{"formula": "PdK2H3Br", "sg": "Amm2", "xc": "HSE03", "calculated band gap [eV]": 3.33}
{"formula": "zinc metastannate", "sg": "C2", "xc": "PBEsol+D3", "remark": "doubtful", "hole mass (harmonic mean over directions) [m_e]": 1.497}
{"formula": "Ga4Au2Sc3(001) surface", "sg": "C2/m", "case": "slab thickness = 7.3 Å", "xc": "r2SCAN+SOC", "work function [eV]": 4.21}
{"formula": "AuRu2La5", "sg": "Fmmm", "case": "neutral vacancy on the ruthenium sublattice (VRu), 32-atom supercell, referenced to the pure elements", "xc": "HSE06", "remark": "doubtful: it includes the strain energy of another functional's geometry", "formation energy [eV]": 1.22}
{"formula": "Ni3YSi3", "sg": "I4/mmm", "case": "neutral vacancy on the nickel sublattice (VNi) (5-fold site), 28-atom supercell", "xc": "r2SCAN", "density of states within about 0.4 eV of the Fermi level [states/eV per atom]": 0.394}
{"formula": "AlZn5Cu6(010) surface", "sg": "Cmmm", "case": "slab thickness = 12.6 Å", "xc": "HSE06", "work function [eV]": 4.71}
{"formula": "SnZnRhRu", "sg": "F-43m", "xc": "HSE06", "density of states within about 0.4 eV of the Fermi level [states/eV per atom]": 0.239}
{"formula": "1T-SnSe2", "sg": "P-3m1", "case": "Rh substituting for Sn, 1 in 9", "xc": "MACE-MPA-0 (machine-learned potential)", "remark": "doubtful: it includes the strain energy of another functional's geometry", "substitution energy [eV]": 0.11}